First-principles data

Crystal  Symmetry  System  Functional  Remark  Result
alpha-quartz silicon dioxide  P3_221, trigonal  fluorine at the oxygen position adjacent to magnesium at the silicon position (F_{O}–Mg_{Si}), net spin 0 μB at charge +1 and 1 μB at charge 0  HISS  it has rearranged away from the named sites; a lower electronic state was found; one vibration describes it poorly; such barriers missed their lab check, and real ones can be far lower  Marcus barrier height for electron trapping at the defect with charge +1 0.28 eV; classical hole-capture energy barrier from the crossing of the configuration-coordinate curves, initial charge 0 1.71 eV; Marcus barrier for hole capture in charge state 0 0.47 eV
beta-gallium(III) oxide  C2/m, monoclinic  carbon at the oxygen position adjacent to a vacancy on the oxygen sublattice (C_{O}–V_{O}), on the O site with 4 Ga neighbours at a mean 2.01 Å and the O site with 3 Ga neighbours at a mean 1.87 Å, net spin 1 μB at charge -1 and 0 μB at charge -2, in a metastable form at charge -1  HISS  one charge is never the lowest (negative U); the host also self-traps holes; such barriers missed their lab check, and real ones can be far lower  Marcus barrier for hole capture in charge state -2 1.15 eV
zinc-blende GaAs  F-43m  Ga on As's site, net spin 3 μB at charge +1 and 2 μB at charge 0  DD-r2SCAN  the spin is unsure; such barriers missed their lab check, and real ones can be far lower  Marcus barrier height for electron trapping at the defect with charge +1 1.11 eV; classical hole-capture energy barrier from the crossing of the configuration-coordinate curves, initial charge 0 0.02 eV; Marcus barrier for hole capture in charge state 0 0.02 eV
cubic indium(III) oxide  -  selenium at the oxygen position (Se_{O}), net spin 0 μB at charge +6 and 1 μB at charge +5  DD-r2SCAN  it has rearranged away from the named sites; one charge is never the lowest (negative U); an unsure charge correction; one vibration describes it poorly; the host also self-traps holes; from an extrapolated curve; such barriers missed their lab check, and real ones can be far lower  Marcus barrier for hole capture in charge state +5 0.10 eV
C  Fd-3m  Ir on C's site, net spin 0 μB at charge +1 and 1 μB at charge 0  r2SCAN  such barriers missed their lab check, and real ones can be far lower  Marcus barrier height for electron trapping at the defect with charge +1 1.72 eV
MgO  Fm-3m  vanadium (V, which isn't a vacancy) on Mg's site, net spin 1 μB at charge +2 and 2 μB at charge +1  DD-r2SCAN  such barriers missed their lab check, and real ones can be far lower  Marcus barrier for hole capture in charge state +1 0.19 eV
HfSiO4  I41/amd  N on O's site, net spin 2 μB at charge +3 and 1 μB at charge +2, in a metastable form at charge +2  HISS  one charge is never the lowest (negative U); the same atoms are lower as another defect; the spin is unsure; such barriers missed their lab check, and real ones can be far lower  Marcus barrier height for electron trapping at the defect with charge +3 2.03 eV; classical hole-capture energy barrier from the crossing of the configuration-coordinate curves, initial charge +2 0.03 eV; Marcus barrier for hole capture in charge state +2 0.01 eV
monoclinic zirconium dioxide  P2_1/c, monoclinic  selenium at the oxygen position (Se_{O}), on the O site with 3 Zr neighbours at a mean 2.09 Å, net spin 1 μB at charge +1 and 0 μB at charge 0  DD-r2SCAN  it has rearranged away from the named sites; one charge is never the lowest (negative U); the host also self-traps holes; such barriers missed their lab check, and real ones can be far lower  Marcus barrier for hole capture in charge state 0 0.32 eV
zinc-blende GaP  F-43m  interstitial Ga, net spin 1 μB at charge 0 and 0 μB at charge -1  DD-r2SCAN  one charge is never the lowest (negative U); the carrier changes its orbital on the way; such barriers missed their lab check, and real ones can be far lower  Marcus barrier height for electron trapping at the defect with charge 0 0.15 eV; Marcus barrier for hole capture in charge state -1 1.81 eV
InGaZnO4  P2/m  Zn on Ga's site next to a vacancy of Ga, with its cations ordered, net spin 1 μB at charge -1 and 0 μB at charge -2  r2SCAN  one charge is never the lowest (negative U); the spin is unsure; the pair isn't bound at some charges; one vibration describes it poorly; from an extrapolated curve; such barriers missed their lab check, and real ones can be far lower  Marcus barrier height for electron trapping at the defect with charge -1 0.09 eV; classical hole-capture energy barrier from the crossing of the configuration-coordinate curves, initial charge -2 0.04 eV; Marcus barrier for hole capture in charge state -2 0.00 eV